DFT results

derived from the RPA on formation and cohesion (on r²SCAN's orbitals) gives Ba3CaTa2O9 (P-3m1) a formation energy per O atom by the RPA of -5.56 eV.
derived from the RPA on formation and cohesion (on r²SCAN's orbitals) predicts that NaSrVO4 (Cmcm) has a formation energy per O atom by the RPA of -4.78 eV.
derived from the RPA on formation and cohesion (on r²SCAN's orbitals) gives double perovskite MgLa2GeO6 a formation energy per O atom by the RPA of -5.21 eV.
derived from the RPA on formation and cohesion (on r²SCAN's orbitals) gives trigonal NbTaMgBa3O9 (P3m1) a formation energy per O atom by the RPA of -5.43 eV.
derived from the RPA on formation and cohesion (on r²SCAN's orbitals) predicts that Sr2Nb2O7 (Cmcm) has a formation energy per O atom by the RPA of -4.92 eV.
derived from the RPA on formation and cohesion (on r²SCAN's orbitals) predicts that orthorhombic VCdNaO4 (Cmcm) has a formation energy per O atom by the RPA of -3.67 eV.
derived from the RPA on formation and cohesion (on r²SCAN's orbitals) gives cubic cadmium pyroniobate (Cd2Nb2O7) (Fd-3m) a formation energy per O atom by the RPA of -3.56 eV.
derived from the RPA on formation and cohesion (on r²SCAN's orbitals) predicts that 3R-copper scandium oxide has a formation energy per O atom by the RPA of -5.27 eV.
derived from the RPA on formation and cohesion (on r²SCAN's orbitals) predicts that tetragonal Ta5Sr2O9 (P4/mmm) has a formation energy per O atom by the RPA of -4.90 eV.